AgAuF4 in I4/mcm, tetragonal
functional: PBE0
net magnetic moment: 0.00 μB per atom

SmPd2Pt3 in P6/mmm
functional: r²SCAN
remark: 4f moments left out
net magnetic moment: 0.00 μB per atom